Simulation summary

* a single Ge adatom on Si(100)-(2×1), with one H on each dimer atom: rev-vdW-DF2 (remark: not checked against measurements) adsorption energy referenced to the isolated gas-phase atom (negative if bound) -2.548 eV
* single W adatom on Cu(111) with Ta in a quarter of its top layer: r²SCAN+rVV10 (remark: this method missed its lab check on metal adatoms; a lower site may have been missed; the adatom is metastable, as it's lower once it enters or rearranges the surface; the adatom is partly embedded, or the surface buckles under it; the added element's arrangement is assumed) adsorption energy referenced to the isolated gas-phase atom (negative if bound) -4.839 eV
* a single W adatom on one layer of pseudomorphic Ru on Ta(110): RPBE (remark: the same calculation in r2SCAN+rVV10 missed its lab check on metal adatoms; a lower site may have been missed; the adatom is metastable, as it's lower once it enters or rearranges the surface; the adatom is partly embedded, or the surface buckles under it; the clean slab's structure differs between functionals; the added element's arrangement is assumed) adsorption energy referenced to the isolated gas-phase atom (negative if bound) -6.596 eV